Computed values

When TiPtGe2 in Pmc21 is calculated with DFT-LDA, the density of states within about 0.2 eV of the Fermi level is 0.581 states/eV per atom.
We ran GGA-PBEsol on the (010) surface of PtPd5GeSi2 in Amm2 (16.7 Å film) and found that its density of states within about 0.2 eV of the Fermi level is 0.218 states/eV per atom.
We ran HSE12s on Ca2Ni3CuSi2 in P3m1 and found that its density of states within about 0.2 eV of the Fermi level is 0.415 states/eV per atom.
We ran MS-PBEl on the (100) surface plane of kullerudite (NiSe2) (thickness t = 4.8 Å) and found that its density of states within about 0.2 eV of the Fermi level is 0.911 states/eV per atom.
When MgPd2Ga in Fm-3m is calculated with HSE, the density of states within about 0.2 eV of the Fermi level is 0.311 states/eV per atom and the mean Fermi velocity is 11.02 10⁵ m/s.
We ran r²SCAN on the (110) surface plane of Hf2ZrTaSi2 in Fmm2 (thickness t = 8.9 Å) and found that its density of states within about 0.2 eV of the Fermi level is 0.798 states/eV per atom.
When the (110) surface plane of Co2CuAl3 in P4/mmm (thickness t = 4.0 Å) is calculated with SOGGA, the density of states within about 0.2 eV of the Fermi level is 0.764 states/eV per atom and the largest spin moment on one atom is 0.733 μB.
We ran r²SCAN on the (001) surface plane of rocksalt GaTe (thickness t = 8.7 Å) and found that its density of states within about 0.2 eV of the Fermi level is 0.372 states/eV per atom.
We ran SCAN+rVV10 on ScTi2Sb in Cmcm and found that its density of states within about 0.2 eV of the Fermi level is 0.843 states/eV per atom.
When the (100) surface plane of MgTiIrPt in I-4m2 (thickness t = 4.1 Å) is calculated with GGA-PBEsol, the density of states within about 0.2 eV of the Fermi level is 0.643 states/eV per atom.
We ran GGA-PBEsol on a (100) surface slab of Zr2PdNi2 (~10 Å thick, indexed on the ordered crystal's axes, outermost Ni replaced by Cu) and found that its density of states within about 0.2 eV of the Fermi level is 0.757 states/eV per atom.
When the (010) surface of Ca2PtP in Amm2 (8.6 Å film) is calculated with HISS, the density of states within about 0.2 eV of the Fermi level is 0.409 states/eV per atom.